DFT results

| crystal | space group | method | formation energy [eV per atom] |
|---|---|---|---|
| ordered Zr0.5Ti1.5ZnN | Pm | optPBE-vdW | -1.06 |
| La2IrTe (lanthanum iridium telluride) | R-3m | DFT-r2SCAN | -1.35 |